{"compound": "initially unpassivated iridium (100) surface with oxygen adsorbed to an areal density of 3.4 atoms/nm²", "system": "removal of one surface atom as IrO2(g), 1.18 nm² cell", "method": "r²SCAN+rVV10", "remark": "not checked against measurements; an upper bound", "lowest removal energy found among the sites, with any ligands supplied by the surface [eV]": 7.19}
{"compound": "initially unpassivated silver (111) surface with nitrogen adsorbed to an areal density of 10.4 atoms/nm²", "system": "removal of one surface atom as Ag(g), 0.86 nm² cell", "method": "rev-vdW-DF2//r²SCAN+rVV10", "remark": "not checked against measurements; a rebuilt layer, which a real surface needn't reach; an upper bound", "lowest removal energy found among the sites, with any ligands supplied by the surface [eV]": 3.55}
{"compound": "Ge(100) 2×1 with both atoms of every dimer bearing one H, after 4.7 HCl per nm² have adsorbed", "system": "removal of one surface atom as GeCl2(g), 1.28 nm² cell", "method": "HSE06//r²SCAN+rVV10", "remark": "not checked against measurements; a rebuilt layer, which a real surface needn't reach; an upper bound", "lowest removal energy found among the sites, with any ligands supplied by the surface [eV]": 0.62}
{"compound": "GaN(101̄0), bare before modification, with each of 3.0 N per nm² replaced by 3 Br", "system": "removal of one surface atom as GaBr3(g), 0.99 nm² cell", "method": "r²SCAN+rVV10", "remark": "not checked against measurements; a rebuilt layer, which a real surface needn't reach; an upper bound", "lowest removal energy found among the sites, with any ligands supplied by the surface [eV]": 2.85}
{"compound": "initially unpassivated ruthenium (101̄0) surface with bromine adsorbed to an areal density of 6.5 atoms/nm²", "system": "removal of one surface atom as RuBr4(g), 0.92 nm² cell", "method": "rev-vdW-DF2//r²SCAN+rVV10", "remark": "not checked against measurements; an upper bound; its electronic state is in doubt; r2SCAN+rVV10's magnetism here may be an artefact", "lowest removal energy found among the sites, with any ligands supplied by the surface [eV]": 9.25}
{"compound": "rearranged form of amorphous Al2O3 with OH, after replacing 3.6 OH per nm² by Cl", "system": "removal of one surface atom as AlCl3(g), 1.11 nm² cell", "method": "rev-vdW-DF2//r²SCAN+rVV10", "remark": "not checked against measurements; a rebuilt layer, which a real surface needn't reach; an upper bound; one patch of a glass that a learned potential made", "lowest removal energy found among the sites, with any ligands supplied by the surface [eV]": 5.68}
{"compound": "4H-SiC(0001̄) with each top C singly capped by H, 9.2 H per nm² of which are replaced by Cl", "system": "removal of one surface atom as SiCl4(g), 0.98 nm² cell", "method": "rev-vdW-DF2//r²SCAN+rVV10", "remark": "not checked against measurements; a rebuilt layer, which a real surface needn't reach; an upper bound; its electronic state is in doubt; on the hexagonally stacked one of this polytype's two terraces", "lowest removal energy found among the sites, with any ligands supplied by the surface [eV]": 6.95}
{"compound": "initially unpassivated gold (100) surface with hydrogen adsorbed to an areal density of 5.9 atoms/nm²", "system": "removal of one surface atom as AuH(g), 1.34 nm² cell", "method": "RPBE//r²SCAN+rVV10", "remark": "not checked against measurements; an upper bound", "lowest removal energy found among the sites, with any ligands supplied by the surface [eV]": 1.61}
{"compound": "HfN(100) + 29.4 F/nm² (adsorbed on the bare surface)", "system": "removal of one surface atom as HfF4(g), 0.81 nm² cell", "method": "RPBE//r²SCAN+rVV10", "remark": "not checked against measurements; a rebuilt layer, which a real surface needn't reach; an upper bound; the slab may be too thin", "lowest removal energy found among the sites, with any ligands supplied by the surface [eV]": -0.19}
{"compound": "Cl-substituted α-quartz SiO₂(0001) (2.8 O nm⁻² removed from the clean siloxane surface, 2 Cl added per O removed)", "system": "removal of one surface atom as SiCl4(g), 1.44 nm² cell", "method": "r²SCAN+rVV10", "remark": "not checked against measurements; a rebuilt layer, which a real surface needn't reach; an upper bound", "lowest removal energy found among the sites, with any ligands supplied by the surface [eV]": 9.17}
{"compound": "initially bare Rh(111), after adsorbing 12.1 Br per nm²", "system": "removal of one surface atom as RhBr2(g), 0.75 nm² cell", "method": "rev-vdW-DF2//r²SCAN+rVV10", "remark": "not checked against measurements; a rebuilt layer, which a real surface needn't reach; an upper bound; r2SCAN+rVV10's magnetism here may be an artefact", "lowest removal energy found among the sites, with any ligands supplied by the surface [eV]": 3.02}
{"compound": "fluorinated anatase TiO2(101), with 5.2 terminal F and 5.2 bridging F per nm², after adsorbing 3.4 HF per nm²", "system": "removal of one surface atom as TiF4(g), 1.16 nm² cell", "method": "r²SCAN+rVV10", "remark": "not checked against measurements; a rebuilt layer, which a real surface needn't reach; an upper bound", "lowest removal energy found among the sites, with any ligands supplied by the surface [eV]": 3.13}
{"compound": "initially bare Si(111), with adatoms and rest atoms (2×2), after adsorbing 2.6 Br per nm²", "system": "removal of one surface atom as SiBr(g), 1.53 nm² cell", "method": "HSE06//r²SCAN+rVV10", "remark": "not checked against measurements; an upper bound", "lowest removal energy found among the sites, with any ligands supplied by the surface [eV]": 4.21}
{"compound": "initially unpassivated aluminum (100) surface with iodine adsorbed to an areal density of 0.8 atoms/nm²", "system": "removal of one surface atom as Al(g), 1.27 nm² cell", "method": "rev-vdW-DF2//r²SCAN+rVV10", "remark": "not checked against measurements; an upper bound", "lowest removal energy found among the sites, with any ligands supplied by the surface [eV]": 3.36}
{"compound": "AlN(0001), with three F for every four top Al atoms, after replacing 4.0 N per nm² by 3 F each", "system": "removal of one surface atom as AlF3(g), 1.00 nm² cell", "method": "HSE06//r²SCAN+rVV10", "remark": "not checked against measurements; a rebuilt layer, which a real surface needn't reach; an upper bound; the polar slab has an unscreened field", "lowest removal energy found among the sites, with any ligands supplied by the surface [eV]": 2.67}
{"compound": "reconstructed fluorinated wurtzite ZnO(101̄0) surface bearing F, after adsorption of 1.5 HF molecules per nm²", "system": "removal of one surface atom as ZnF2(g), 1.34 nm² cell", "method": "RPBE//r²SCAN+rVV10", "remark": "not checked against measurements; a rebuilt layer, which a real surface needn't reach; an upper bound", "lowest removal energy found among the sites, with any ligands supplied by the surface [eV]": 1.40}
{"compound": "GaAs(110) + 13.3 Cl/nm² (adsorbed on the bare surface)", "system": "removal of one surface atom as GaCl2(g), 1.35 nm² cell", "method": "rev-vdW-DF2//r²SCAN+rVV10", "remark": "not checked against measurements; a rebuilt layer, which a real surface needn't reach; an upper bound", "lowest removal energy found among the sites, with any ligands supplied by the surface [eV]": 2.69}
{"compound": "initially clean (100) surface of cubic TaN after 2.6 N per nm² were each replaced by 2 O", "system": "removal of one surface atom as Ta(g), 0.77 nm² cell", "method": "rev-vdW-DF2//r²SCAN+rVV10", "remark": "not checked against measurements; a rebuilt layer, which a real surface needn't reach; an upper bound; r2SCAN+rVV10's magnetism here may be an artefact; the starting surface has a lower form", "lowest removal energy found among the sites, with any ligands supplied by the surface [eV]": 9.42}
{"compound": "initially bare NiSi(010), in the setting Pnma, whose b is the shortest axis, after adsorbing 7.1 S per nm²", "system": "removal of one surface atom as SiS(g), 1.13 nm² cell", "method": "r²SCAN+rVV10", "remark": "not checked against measurements; a rebuilt layer, which a real surface needn't reach; an upper bound; the starting surface has a lower form", "lowest removal energy found among the sites, with any ligands supplied by the surface [eV]": 4.03}
{"compound": "asymmetric-dimer Si₀.₅Ge₀.₅(100)-p(2×2) dosed from the pristine state to 3.3 adsorbed Cl per nm²", "system": "removal of one surface atom as GeCl4(g), 1.23 nm² cell", "method": "rev-vdW-DF2//r²SCAN+rVV10", "remark": "not checked against measurements; an upper bound; one random arrangement of the alloy", "lowest removal energy found among the sites, with any ligands supplied by the surface [eV]": 6.18}
{"compound": "hydroxylated MgO (111) facet (initially 13.1 bridging OH/nm²) at a surface uptake of 2.2 HCl/nm²", "system": "removal of one surface atom as H2O(g), 0.92 nm² cell", "method": "HSE06//r²SCAN+rVV10", "remark": "not checked against measurements; an upper bound", "lowest removal energy found among the sites, with any ligands supplied by the surface [eV]": 0.71}
{"compound": "ZrN(100) + 19.1 O/nm² (adsorbed on the bare surface)", "system": "removal of one surface atom as ZrO2(g), 0.84 nm² cell", "method": "RPBE//r²SCAN+rVV10", "remark": "not checked against measurements; a rebuilt layer, which a real surface needn't reach; an upper bound; the slab may be too thin", "lowest removal energy found among the sites, with any ligands supplied by the surface [eV]": 6.49}
{"compound": "initially bare monoclinic WO₃ (001) surface at a HBr coverage of 2.8 nm⁻²", "system": "removal of one surface atom as H2O(g), 1.08 nm² cell", "method": "rev-vdW-DF2//r²SCAN+rVV10", "remark": "not checked against measurements; an upper bound", "lowest removal energy found among the sites, with any ligands supplied by the surface [eV]": 1.09}
{"compound": "initially unpassivated tantalum (110) surface with oxygen adsorbed to an areal density of 6.5 atoms/nm²", "system": "removal of one surface atom as Ta(g), 0.92 nm² cell", "method": "r²SCAN+rVV10", "remark": "not checked against measurements; an upper bound", "lowest removal energy found among the sites, with any ligands supplied by the surface [eV]": 8.80}